Simulation summary

Task: estimate the r2SCAN result for MgZrCoRh [F-43m].
Answer: volume 16 Å³/atom

Q: What does r²SCAN+rVV10 give for CaLa2YSb4 [P2/m]?
A: The volume is 33 Å³/atom.

Task: estimate the r2SCAN result for FeRhP6 [C2/m, No. 12].
Answer: volume 15 Å³/atom

Task: estimate the r²SCAN+U result for Ba3YMo2O9 [C2/m].
Answer: volume 15 Å³/atom